{"formula": "Cs2SrZn2S4", "sg": "C2/m", "case": "(110) surface, 11.8 Å film", "xc": "WC", "E_vac − E_VBM [eV]": 4.70}